Simulation summary

## LiAlSiTe4 (Pm), (10-1) surface
DFT-r2SCAN results
remark: may be polar
specific surface energy: 0.30 J m⁻²